Simulation summary

| compound | system | functional | remark | result |
|---|---|---|---|---|
| 2nd TS of Ga-N scission in GaN wet etching (etchant HCl, water solvent, cluster model Ga(OH)2(H2O)-NH2) | 3 further explicit waters, etchant at 1 mol/L, its parts already together, a path on which the metal first binds the new group; at this point: Ga-N breaks | B3LYP-D4/C-PCM | - | gallium–nitrogen separation along the bond to the leaving group 3.019 angstrom; abs(ν_imag) 139 cm^-1 |
| gaseous Ga(NCO)2⁻ | singlet, anion of: bis(isocyanato)gallium | ωB97X-D3(BJ) | - | Ga–N distance (center to ligand) 2.021 angstrom; θ(N–Ga–N) 93 deg |
| first transition state in the aqueous cleavage of the Ga-N bond of Ga(OH)2(H2O)-NHGa(OH)2(H2O) (a cluster model of GaN) by two HF | 3 further explicit waters, etchant at 1 mol/L, its parts already together, a path on which the metal first binds the new group; at this point: Ga-F forms and H transfer | B3LYP-D4/C-PCM | - | gallium–nitrogen separation along the bond to the leaving group 1.974 angstrom; abs(ν_imag) 124 cm^-1; bond-forming Ga–F distance 2.487 angstrom; angle between the forming bond and the leaving-group bond 79 deg |
| TS3 for Ga–N bond cleavage in Ga(OH)2(H2O)-NHGa(OH)2(H2O) (GaN cluster model) by aqueous HF2⁻ | 3 further explicit waters, etchant at 1 mol/L, a path on which the metal first binds the new group; at this point: Ga-N breaks | B3LYP-D4/C-PCM | - | gallium–nitrogen separation along the bond to the leaving group 2.932 angstrom; abs(ν_imag) 144 cm^-1 |
| second saddle point on the path by which F⁻ cleaves the Ga–N bond of the GaN model compound Ga(OH)2(H2O)-NHGa(OH)2(H2O) in water | 3 further explicit waters, etchant at 1 mol/L, a path on which the metal first binds the new group; at this point: Ga-N breaks | B3LYP-D4/C-PCM | - | gallium–nitrogen separation along the bond to the leaving group 3.015 angstrom; abs(ν_imag) 101 cm^-1 |
| GaN cluster model Ga(OH)2(H2O)-NHGa(OH)2(H2O) in the intermediate state of its Ga–N bond-breaking reaction with NH3 in water | 3 further explicit waters, etchant at 1 mol/L, a path on which the metal first binds the new group; at this point: with the bond whole and a new group other than water on the metal | B3LYP-D4/C-PCM | - | gallium–nitrogen separation along the bond to the leaving group 1.951 angstrom |
| the second intermediate in the aqueous cleavage of the Ga-N bond of Ga(OH)2(H2O)-NHGa(OH)2(H2O) (a cluster model of GaN) by HF2⁻ | 3 further explicit waters, etchant at 1 mol/L, a path on which the metal first binds the new group; at this point: with the bond whole and a new group other than water on the metal | B3LYP-D4/C-PCM | - | gallium–nitrogen separation along the bond to the leaving group 1.958 angstrom |
| second transition state in the aqueous cleavage of the Ga-N bond of [Ga(OH)3-NH2]⁻ (a cluster model of GaN in an alkali) by HF2⁻ | 3 further explicit waters, etchant at 1 mol/L, a path on which the metal first binds the new group; at this point: Ga-N breaks | B3LYP-D4/C-PCM | continuum solvation is poor at so high a charge | gallium–nitrogen separation along the bond to the leaving group 2.929 angstrom; abs(ν_imag) 130 cm^-1 |